Compound & Symmetry & Case & Theory & Remark & Substitution energy [eV] \\
\hline
BeSb2 & C2/c & Se_{Sb} defect (site 2 of 5), 1 in every 32 substituted & r2SCAN+D3(BJ)-ATM & - & -0.03 \\
Cu2B2SSe3 & C2 & P substituting for S, 1 in 4 & PET-OMat-S (machine-learned potential) & - & 0.39 \\
barium metavanadate & C222 & P_{O} defect (site 1 of 5), 1 in every 18 substituted & HSE06 hybrid DFT & doubtful: it includes the strain energy of another functional's geometry & 6.01 \\
Bi2Te3-type indium sesquitelluride & - & Sc_{In} defect, 1 in every 14 substituted & HSE06 hybrid DFT & doubtful: it includes the strain energy of another functional's geometry & -2.53 \\
Hf3Ti2N5 & I4/mmm & Pb_{Hf} defect (site 2 of 2), 1 in every 15 substituted & r2SCAN+rVV10 & doubtful: it includes the strain energy of another functional's geometry & 8.01 \\
SrBi2ZrO6 & R3 & Sn_{Bi} defect (site 2 of 2), 1 in every 8 substituted & HSE06 hybrid DFT & - & 0.54 \\
Ga7PAs5Sb & P1 & Si_{Ga} defect (site 3 of 7), 1 in every 14 substituted & r2SCAN meta-GGA & doubtful & 1.53 \\
Pd2AgSe4 & I41/amd & Au substituting for Ag, 1 in 4 & HSE06 hybrid DFT & - & 0.17 \\
Ca3Ag2Zn & C2/m & Li_{Ag} defect, 1 in every 8 substituted & rev-vdW-DF2 & doubtful: it includes the strain energy of another functional's geometry & 0.63 \\
Ba2LaTaO6 & R-3 & Mg substituting for Ba, 1 in 6 & r2SCAN+rVV10 & - & 2.27 \\
Na2CaPbCl6 & R3 & S_{Cl} defect (site 2 of 2), 1 in every 18 substituted & r2SCAN+rVV10 & - & 3.07 \\
Li4TeO5 & P-1 & Mg_{Li} defect (site 2 of 5), 1 in every 16 substituted & DFT (PBEsol) & - & -0.16 \\
Ta3AlC2 MAX phase & - & P_{C} defect, 1 in every 16 substituted & PET-OMat-S (machine-learned potential) & - & 2.08 \\
Cu2Sb-type manganese aluminum germanide & - & Hg_{Al} defect, 1 in every 8 substituted & HSE06 hybrid DFT & doubtful & 0.56 \\
ScCoAl5 & P4/mmm & Mn substituting for Co, 1 in 4 & TM & - & 1.18 \\
Cd5Zn3S8 & P3m1 & Ga_{Cd} defect (site 2 of 5), 1 in every 15 substituted & SevenNet-l3i5 (machine-learned potential) & - & -0.15 \\
InGa2N3 & Pmn21 & Pb_{In} defect, 1 in every 4 substituted & BEEF-vdW & - & 2.06 \\
SrMgIrGe2 & I-4m2 & Sb_{Ge} defect, 1 in every 10 substituted & r2SCAN+SOC & doubtful: it includes the strain energy of another functional's geometry & -0.16 \\
Y2Sc3InN6 & P4mm & Al_{In} defect, 1 in every 4 substituted & HSE06 hybrid DFT & doubtful: it includes the strain energy of another functional's geometry & -2.06 \\
TaSn2S2Se4 & P3m1 & N_{S} defect (next to 3 Ta), 1 in every 8 substituted & PET-OMat-S (machine-learned potential) & doubtful: it includes the strain energy of another functional's geometry & 0.37 \\
Hf3Zr3CN3 & Cm & Bi_{Hf} defect (next to 3 N), 1 in every 9 substituted & r2SCAN meta-GGA & - & 2.32 \\
D022 NbAl3 & I4/mmm & Ru substituting for Nb, 1 in 9 & PET-OMAD-S (machine-learned potential) & - & 0.56 \\
orthorhombic silicon(IV) sulfide & Ibam & Se_{Si} defect, 1 in every 12 substituted & SCAN & doubtful: it includes the strain energy of another functional's geometry & 3.94 \\
uranium difluoride dioxide & - & H_{F} defect in a sheet, 1 in every 14 substituted & HSE06 hybrid DFT & doubtful: it includes the strain energy of another functional's geometry & 4.56 \\